| Crystal | Space group | Theory | Result |
|---|---|---|---|
| Tl2US4 | Pbam | r2SCAN+rVV10 | a-axis hole mass mh,a 0.86 m₀; hole effective mass along the b axis 1.1 m₀; mh* (∥ c) 1.2 m₀ |
| C₈H₁₀O₄ | P-1, triclinic | r2SCAN+rVV10 | hole effective mass mh* at 17° from the (100) normal 0.88 m₀; hole effective mass at 8° from the c axis 5.2 m₀; hole effective mass at 12° from the normal to the ac plane 7.6 m₀ |
| Sr₆N₃Br₂F | P-3m1, trigonal | r2SCAN | mh* (ab plane) 11 m₀ |
| K4CdBr6 | R-3c | r2SCAN+rVV10 | mh* (ab plane) 3.9 m₀; mh* (∥ c) 6.6 m₀ |
| RaSe2 | C2/c | r2SCAN+rVV10 | m* of holes at 6° from the a-axis 0.90 m₀; hole effective mass along the b axis 2.4 m₀; hole effective mass at 6° from the normal to the ab plane 7.8 m₀ |
| MnSnOCl2 | Cmcm | r2SCAN+U+rVV10 | mh* (∥ c) 1.1 m₀; hole effective mass along the b axis 2.3 m₀; a-axis hole mass mh,a 3.8 m₀ |
| NaTlNbCl₆ | P-31c, trigonal | r2SCAN+rVV10 | mh* (ab plane) 4.5 m₀; mh* (∥ c) 3.3 m₀ |
| KTl₃Co₂Cl₈ | P-3m1, trigonal | r2SCAN+U+rVV10 | mh* (ab plane) 9.0 m₀; mh* (∥ c) 11 m₀ |